Sc2OsRh(111) surface (space group Fm-3m) by DFT-r2SCAN -> γ_surf 2.1 J/m^2
SrSn(111) surface (space group Cmcm) by DFT-PBE -> γ_surf 0.5 J/m^2
lanthanum platinum borocarbide(112) surface (space group I4/mmm) by DFT-r2SCAN -> γ_surf 1.1 J/m^2
NbMo2Al(101) surface (space group P4_2/mmc) by DFT-r2SCAN -> γ_surf 2.7 J/m^2
cubic BaF2 (space group Fm-3m), (110) surface by DFT-r2SCAN -> γ_surf 0.5 J/m^2; vs experimental value: BaF2 (fluorite, Fm-3m): surface energy = 0.28 J/m² (controlled cleavage)
YPt2Sn(331) surface (space group Fm-3m) by DFT-r2SCAN -> γ_surf 1.0 J/m^2
Cu3Al(110) surface (space group I4/mmm) by DFT-r2SCAN -> γ_surf 1.8 J/m^2
Hf5Ti5Ni4Os6 (space group Pmm2), (001) surface, no spin by DFT-r2SCAN -> γ_surf 1.8 J/m^2
MoBe (space group Cmcm), (111) surface by DFT-r2SCAN -> γ_surf 3.3 J/m^2
YMoC2 (space group Pnma), (102) surface by DFT-r2SCAN -> γ_surf 1.8 J/m^2
Hf2Ti3Ni2Os3(010) surface (space group Cmcm), spin-restricted by DFT-r2SCAN -> γ_surf 1.8 J/m^2
B1 niobium(IV) carbide(100) surface by DFT-r2SCAN -> γ_surf 1.5 J/m^2; vs experimental value: NbC (Fm-3m): mean surface energy = 2.35 J/m²
Re2Al(103) surface (space group I4/mmm) by DFT-r2SCAN -> γ_surf 2.9 J/m^2
NbRh3B(110) surface (space group Pm-3m) by DFT-r2SCAN (remark: perhaps lowered by a distortion) -> γ_surf 1.5 J/m^2
Y3Al (space group Pm-3m), (100) surface by DFT-r2SCAN -> γ_surf 1.0 J/m^2
YRu (space group Pm-3m), (111) surface by DFT-r2SCAN -> γ_surf 1.5 J/m^2
ScPd2Si2(103) surface (space group I4/mmm) by DFT-r2SCAN -> γ_surf 1.4 J/m^2
B2 ScIr(111) surface (space group Pm-3m) by DFT-r2SCAN -> γ_surf 2.3 J/m^2
orthorhombic barium dichloride(111) surface by DFT-r2SCAN -> γ_surf 0.3 J/m^2
dimagnesium titanate(010) surface (space group Pnma) by DFT-r2SCAN -> γ_surf 1.1 J/m^2
LuPd2Si2(112) surface (space group I4/mmm) by DFT-r2SCAN -> γ_surf 1.4 J/m^2
NiCu2ZnSb2 (space group R3m), (01-15) surface, no spin by DFT-r2SCAN -> γ_surf 0.8 J/m^2
CeOs2B2C(110) surface (space group I4/mmm) by DFT-r2SCAN -> γ_surf 1.8 J/m^2
HfZn (space group Pm-3m), (211) surface by DFT-r2SCAN -> γ_surf 2.0 J/m^2
Ta8W3Re5Se2 (space group P4mm), (001) surface by r2SCAN+rVV10 -> γ_surf 0.3 J/m^2
Cu2InGaTe4(100) surface (space group I-4) by DFT-r2SCAN -> γ_surf 0.6 J/m^2
B2 YMg(310) surface by DFT-r2SCAN -> γ_surf 1.1 J/m^2
TiSi2O6(001) surface (space group C2) by DFT-r2SCAN -> γ_surf 0.6 J/m^2
L12 Zr3Al(110) surface by DFT-r2SCAN -> γ_surf 2.0 J/m^2
ScTiNi2(331) surface (space group Fm-3m), spin-restricted by DFT-r2SCAN -> γ_surf 1.6 J/m^2
Bi2OCl2F2(20-1) surface (space group C2/m) by r2SCAN+rVV10 -> γ_surf 0.2 J/m^2
beta′-AuZn(110) surface by DFT-r2SCAN -> γ_surf 0.9 J/m^2